First-principles data

When the reaction SiH2Cl2(g) → SiHCl2* + H* (dissociative adsorption; SiHCl2 goes to the Ge atom and H to the Si atom) at the two atoms of one dimer (bare Si and bare Ge) on Si(001)-(2×1):H surface, apart from the reacting sites (2.36 nm² cell) is calculated with RPBE//r2SCAN+rVV10 (remark: r2SCAN+rVV10 missed its lab check on barriers), the activation barrier from the adsorbed state is 0.32 eV, the ETS relative to separated reactants is 0.47 eV, the reverse activation barrier Ea(rev) is 1.84 eV and the ΔE‡_overall, largest rise from any state to a subsequent one is 0.47 eV.